- O(2×2)/Ru(0001) surface with hcp-site O at 1/4 ML coverage, C atom (in C7H9; bonded to H and 2 C, and to Ru of the surface; C-C 1.43 to 1.45 Å, C-surface Ru 2.23 Å; one of 3 alike) of the adsorbed product of the step Ru(EtCp)2 → Ru(EtCp)* + EtCp*, adsorbed at an areal density of 0.99/nm²: PBEsol ΔSCF on r²SCAN+rVV10 geometries (remark: not checked against measurements; the product may have lower forms) core-level C 1s binding-energy shift (relative to C bonded to H, 2 C and Ru in gaseous Ru(EtCp)2, the lower in binding energy of 2 such, after adding the adsorbate-free surface's work function) -0.40 eV
- sinoite (Si2N2O), B_i, minimum-energy geometry along the jump path: DFT-r2SCAN (remark: a rival form or path lies close; not checked against measurements) lowest principal elastic dipole moment at charge +3 and E_F = E_v (positive sign: defect expands the lattice) -20.0 eV, elastic dipole tensor, middle principal component, q = +3, E_F at VBM, positive if the defect expands the lattice -2.4 eV, maximum principal elastic dipole, charge +3, E_F − E_VBM = 0 (positive for expansion) 0.3 eV
- cubic PtAl2 (Fm-3m), isolated 1.67 nm thick (100) slab, 11-atomic-layer slab, Al termination on both surfaces, 300 K, current ∥ [001]: PBEsol on rescaled r²SCAN geometries (remark: not checked against measurements) ballistic conductance per unit width at E − E_F = -0.2 eV 17.3 G₀/nm, ballistic conductance per unit width at E − E_F = -0.1 eV 17.0 G₀/nm, ballistic conductance per unit width at E − E_F = +0.1 eV 16.9 G₀/nm, ballistic conductance per unit width at E − E_F = +0.2 eV 17.1 G₀/nm
- freestanding (100) film of cubic-phase CeO2 (fluorite, space group Fm-3m) with a thickness of 6 cation layers, 1 HCl(ads) per side per cell, cell area 29 Å²: PBEsol on r²SCAN+rVV10 geometries (remark: not checked against measurements; sensitive to the arrangement of H) absolute vacuum-level difference between the two surfaces 0.00 eV
- tetragonal ZrSiO4 (I4_1/amd), Re_Zr: DD-RSH-CAM E_ZPL (electron capture, initial charge +1) 4.38 eV, lattice relaxation energy for electron capture by the +1 charge state 1.96 eV, average phonon energy for electron capture in charge state +1 70 meV, lower bound on the Huang–Rhys factor S for electron capture in charge state +1 28.1, classical barrier height E_b for radiationless electron capture at defect charge +1 0.74 eV, PL peak position for radiative electron capture by the +1 charge state 2.42 eV
- amorphous In-Zn oxide (In:Zn = 1:3), Zn atom (bonded to 4 O; 3.03 Å from the defect) at an O vacancy (charge +2; the missing O was bonded to 4 Zn; nearest metals Zn at 1.5 Å, Zn at 1.9 Å, Zn at 2.8 Å, Zn at 2.9 Å and Zn at 3.0 Å): HSE06 on r²SCAN geometries (remark: such values missed their lab check; a learned potential made the glass; includes a lasting rearrangement of the glass) QCC C_Q for Zn-67 25.9 MHz
- α-cristobalite SiO2(101) with 4.9 single silanols per nm², band of the antisymmetric deformation of CH3 bonded to Si (6 modes per cell) at the reacting site before the step O-SiMe3* + InMe3 → O-InMe2* + SiMe4 (earlier: SiMe3(NMe2) binds at O-H and loses NMe2 as HNMe2), 1.6 nm² cell: DFT-PBEsol (remark: not checked against measurements; rough, from few k-points) absolute IR intensity A per cell (E ∥ surface, both directions summed) 6.4 km/mol
- surface reaction Ir(acac)(CO)2* → Ir(CH3C(O)CC(CH3)O)(CO)2* + H* on the Ir(211) surface carrying 4.4 preadsorbed Al per square nanometre, 1.82 nm² cell, acac: acetylacetonate: optB88-vdW//rev-vdW-DF2 (remark: the same calculation in rev-vdW-DF2 missed its lab check on clean surfaces' barriers; only an estimate, as no saddle converged) transition-state energy referenced to the vapor-phase reactant -3.66 eV, transition-state destabilization relative to the clean surface, both energies referenced to the gas (positive = less stable) -0.54 eV
- HfZrO4 (Pc), Ga_Hf-W_Hf associate, polar orthorhombic phase, Hf and Zr in alternate (001) planes, charge -1, spin 1, about C1 symmetry, nucleus: Zr with 7 O at 2.08 to 2.29 Å, 3.38 Å from the atom with the most spin: DFT-HSE06 (remark: not checked against measurements) C_Q(⁹¹Zr) 26.9 MHz, asymmetry of the EFG tensor 0.43
- corundum (Al2O3), Ga_Al-La_Al associate, charge +1, spin 1/2, about C1 symmetry, nucleus: Ga with 5 O at 1.82 to 2.12 Å, part of the defect, 2.36 Å from the atom with the most spin: PBEsol on HSE06 geometries ⁶⁹Ga nuclear quadrupole coupling eQV_zz/h 26.3 MHz, net spin within the atom's Voronoi cell -0.002 electrons
- Ge diffusion within the Σ5 symmetric tilt grain boundary with (310) boundary plane and [001] tilt axis in fcc Au: DFT-PBEsol (remark: the same calculation in r2SCAN missed its lab check) E(Ge_Au + V_Au pair) − E(most stable Ge state there) 0.14 eV
- amorphous oxide with a metal composition of In:Ga:Zn = 1:1:2, In atom (bonded to 5 O; 3.51 Å from the defect) at interstitial H (charge +1; as a hydroxyl; nearest metals Zn at 2.3 Å, Zn at 2.4 Å, Ga at 2.8 Å, Zn at 3.1 Å and Ga at 3.2 Å): HSE06 on r²SCAN geometries (remark: such values missed their lab check, which had only other elements; a learned potential made the glass) ¹¹⁵In quadrupole coupling C_Q (eQV_zz/h) 113 MHz
- the aqueous cleavage of the Si-N bond of Si(OH)3-NHSi(NH2)3 (a cluster model of silicon nitride) by HF with H3O⁺, 3 further explicit waters, etchant at 1 mol/L, its parts already together, an alternative to the lowest path found, associative path: ωB97M-V/SMD//B3LYP-D4 (remark: this method missed its lab check; ωB97M-V's Si-N barriers are far below those from measured etch rates) ΔG‡ at 25 °C (maximum rise in G from the reactants or any prior minimum) 49.0 kJ/mol
- wurtzite AlN (P6_3mc), Be_Al-Be_Al associate, most favourable atomic arrangement for each defect charge: DFT-HSE06 (remark: the pair may not be bound; its two charges lie on unlike sites or axes; not checked against measurements) (-1/-2) charge transition level above the VBM at -1.5% hydrostatic volume change 1.835 eV, (-1/-2) charge transition level above the VBM at +1.5% hydrostatic volume change 1.889 eV, ε(-1/-2) − E_VBM at -2% biaxial (001) strain 2.094 eV, ε(-1/-2) − E_VBM at +2% biaxial (001) strain 1.590 eV, ε(-1/-2) − E_VBM for the lowest-energy orientation under [100] uniaxial stress at -1% strain 1.908 eV, ε(-1/-2) − E_VBM for the lowest-energy orientation under [100] uniaxial stress at +1% strain 1.809 eV
- adsorbate-free Ta (110) facet, Cl atom (bonded to 3 Ta of the surface) of the adsorbed product of the step HfCl4 → HfCl3* + Cl*, adsorbed at an areal density of 0.81/nm²: r²SCAN on r²SCAN+rVV10 geometries (remark: the product may have lower forms) Bader effective charge of chlorine in the ground state -0.72 e, Bader charge of Cl with the core hole (hole charge included) -0.17 e, core-hole-induced increase in the adsorbate's Bader electron count (overestimates CT) 0.50
- Ni(CH2CHCH2)(CH2CHCH)* dissociation to Ni(CH2CHCH2)* + CH2CHCH* on NiAl(100)-Al: optB88-vdW//rev-vdW-DF2 (remark: the same calculation in rev-vdW-DF2 missed its lab check) intrinsic activation energy of the surface step, from the adsorbed reactant 0.55 eV